We ran HSE06 on InYPo2 (R-3m, No. 166) (remark: doubtful: it includes the strain energy of another functional's geometry) and found that its formation energy per atom is -0.9 eV per atom.

We ran r2SCAN+rVV10 on C12H12N2Te2 (P-1, No. 2) (remark: doubtful: the cell may not be fully relaxed) and found that its calculated direct band gap is 1.542 eV.

We ran LDA on Ga5NAs4 (Imm2, No. 44) (remark: doubtful: it includes the strain energy of another functional's geometry) and found that its formation energy per atom is -0.3 eV per atom.

We ran MACE-MPA-0 (machine-learned potential) on AgAuGa8 (C222, No. 21) (remark: doubtful: it relaxed to a cell whose proportions differ from the given one's by over 8%) and found that its formation energy per atom is 0.0 eV per atom.

We ran PBEsol on NbNi2Si (Fm-3m, No. 225) and found that its formation energy per atom is -0.4 eV per atom.

We ran CHGNet 0.3.0 (machine-learned potential) on brookite titania (under biaxial strain of -0.75% in the (001) plane) and found that its elastic strain energy is 0.884 meV/atom and its average of the two in-plane principal stresses (tension taken as positive) is -1.737 GPa.

We ran PBEsol on cubic inverse perovskite Ca3GeO (under biaxial strain of +1% in the (001) plane) and found that its elastic strain energy is 1.641 meV/atom and its average of the two in-plane principal stresses (tension taken as positive) is 1.419 GPa.

When Mo2Co2Al (Immm) is calculated with HSE06, the lowest zone-center optical phonon frequency (negative if imaginary) is 60.93 1/cm.